monoclinic HfH<sub>2</sub>Se<sub>2</sub> [C2/m], (110) face, 13.2 Å film / HSE06 / ionization potential 6.83 eV
AuCoF<sub>6</sub>, substitutional Rh on the Co site (RhCo) in a sheet, 1 in 4 / HSE06 / ionization potential 8.64 eV
K2NaNbSe4 [I-42m], (001) surface, 10.9 Å film / LDA / ionization potential 5.45 eV
fluorite calcium fluoride, (311) face, 6.5 Å film / LDA / ionization potential 8.42 eV; vs experiment: CaF2 (Fm-3m): ionisation energy 11.96 eV (printed as work function, Fermi energy plus half the gap)
ScSiSe3, Ge substituting for Si in a sheet, 1 in 8 / SG4 / ionization potential 5.89 eV
orthorhombic ordered Cd<sub>0.2</sub>Hg<sub>0.8</sub>Se<sub>0.2</sub>Te<sub>0.8</sub> [Imm2], (100) face, 9.1 Å film / r2SCAN / ionization potential 5.25 eV
monoclinic MgPb<sub>4</sub>Se<sub>5</sub> [C2/m], (110) face, 12.0 Å film / optPBE-vdW / ionization potential 4.90 eV
monoclinic ordered SnS<sub>1.6</sub>Se<sub>0.4</sub> [C2/m], two-dimensional structure, 1 layer / rVV10 / ionization potential 6.35 eV
orthorhombic RbHg<sub>2</sub>InTe<sub>4</sub> [I222], (010) face, 13.2 Å film / LDA / ionization potential 5.63 eV
trigonal MgZn<sub>2</sub>O<sub>3</sub> [P-3m1], (10-10) face, 7.8 Å film / PBEsol / ionization potential 6.18 eV
monoclinic Sn<sub>2</sub>HfF<sub>8</sub> [C2/m], two-dimensional structure, 1 layer / HISS / ionization potential 7.66 eV
monoclinic MgMnF<sub>4</sub> [C2/c], (001) face, 3.6 Å film / HSE06 / ionization potential 7.91 eV
monoclinic ordered Cd<sub>0.8</sub>Hg<sub>0.2</sub>S<sub>0.8</sub>Te<sub>0.2</sub> [Cm], (010) face, 8.4 Å film / PBEsol / ionization potential 5.69 eV
monoclinic CsPdBr<sub>3</sub> [C2/m], (010) face, 5.4 Å film / rev-vdW-DF2 / ionization potential 6.17 eV
monoclinic In<sub>2</sub>Ti<sub>2</sub>O<sub>7</sub> [C2/m], (110) face, 10.4 Å film / PBEsol / ionization potential 7.11 eV
monoclinic LaCO [C2/m], (010) face, 7.9 Å film / optB88-vdW / ionization potential 4.80 eV
MgZrIrAl [F-43m], (110) surface, 4.5 Å film / HSEsol / ionization potential 4.00 eV
rhombohedral ordered Cd<sub>0.4</sub>Hg<sub>0.6</sub>S<sub>0.4</sub>Te<sub>0.6</sub> [R3m], (11-20) face, 8.8 Å film / HSE06 / ionization potential 5.71 eV
TlHF2, (100) film, about 9 Å thick (on the ordered crystal's own axes) / HSE06 / ionization potential 7.45 eV
monoclinic Ga<sub>2</sub>Si<sub>2</sub>O<sub>7</sub> [C2/m], (110) face, 9.7 Å film / HSE06 / ionization potential 9.08 eV
perite (PbBiO<sub>2</sub>Cl), (110) face, 5.1 Å film / LDA / ionization potential 5.81 eV
orthorhombic ScCoP [Pnma], (010) face, 3.7 Å film / r2SCAN+rVV10 / ionization potential 3.44 eV
SrLaAgSTe2 [Cmcm], (010) surface, 21.6 Å film / BEEF-vdW / ionization potential 4.18 eV
HfSn2PtSe8 [Cm], sheet, 2 layers / r2SCAN+rVV10 / ionization potential 5.96 eV